- MgOs$_2$O$_6$ [P4$_2$/mnm]: r2SCAN maximum local moment m$_{max}$ 1.03 μ_B, magnetization 0.00 T, energy change from FM to the most stable non-FM ordering -145 meV per magnetic atom